Computed values

[HSE06 hybrid DFT] Ru3TaB (space group Pm-3m), neutral Ta vacancy, relative to the pure elements, supercell of 35 atoms (remark: doubtful: it includes the strain energy of another functional's geometry): E_form = 5.18 eV
[rSCAN] NbTiCN (space group P4mm), neutral Ti vacancy (next to 5 C and 1 N), relative to the pure elements, supercell of 32 atoms (remark: doubtful: it includes the strain energy of another functional's geometry): E_form = 4.70 eV